Simulation summary

1. Ag solutes at the coherent Σ3 (112) twin, tilt axis [1-10], in bcc W, substitutional solute on the W site, 8.13 atoms nm⁻²: PBEsol + SOC + Landauer transport (remark: the same calculation in r2SCAN missed its lab check on pure metals' clean boundaries; the solute changed the boundary's structure; may not be converged) impurity-induced excess boundary resistance (resistance × area) 0.48 fΩ m², specific resistance 1.67 fΩ m², mean electron reflection probability 56.6 %, Landauer conductance divided by cross-sectional area 0.3394 ×10¹⁵ S/m²